Calculated properties

trigonal ZrNbSe₄ (P3̄m1); GFN1-xTB (tight binding) (remark: doubtful: it relaxed to a cell whose proportions differ from the given one's by over 8%); average volume per atom: 21.4 Å³ per atom
monoclinic ZrPtS₄ (P2/c), at 4 GPa; PBE+D3(BJ); average volume per atom: 18.5 Å³ per atom